DFT results

rev-vdW-DF2 predicts that the reaction NbBr5* → NbBr4* + Br* on Si-terminated NbSi2(10-12) precovered with 5.2 I per nm² (1.53 nm² cell) (remark: the saddle has no imaginary mode on a rigid slab; the surface itself rearranges; the layer rearranges into a higher form than its reference, and a lower one may exist) has a dTS(Nb-Br), breaking bond of 3.90 Å, a net QTAIM charge on the adsorbate in the transition state of -1.33 e and a ΔE_ZPE‡ for the forward reaction of 0.01 eV.